{"formula": "orthorhombic Y₃Mn₂Ga₉", "sg": "Immm, No. 71", "xc": "r2SCAN", "V/N [A^3/atom]": 18.0}
{"formula": "orthorhombic Ba₃GaAlGe₂", "sg": "Imm2, No. 44", "xc": "r2SCAN", "Al quadrupolar coupling magnitude [MHz]": 3.12, "highest-frequency Al NQR line [MHz]": 0.877}
{"formula": "Rb3Ac3PuS8", "sg": "R-3m", "xc": "r²SCAN+rVV10", "minimum Pu–S interatomic distance [angstrom]": 2.73, "minimum Ac–S interatomic distance [angstrom]": 2.98, "minimum Rb–S interatomic distance [angstrom]": 3.36}
{"formula": "tetragonal Sc₄Zr", "sg": "I4/m, No. 87", "xc": "r2SCAN", "logarithmic volume derivative of the magnetic moment": 15.0, "bulk modulus [GPa]": 54.8}